Simulation summary

[DFT (r2SCAN)] CuKS2 (P4/mbm): V/N = 22.9 Å³/atom